DFT results

Q: What does CHGNet 0.3.0 (machine-learned potential) give for SnFe3 (space group Pm-3m) (at the lattice parameters of Fe3Ga)?
A: The bulk modulus is 176 GPa.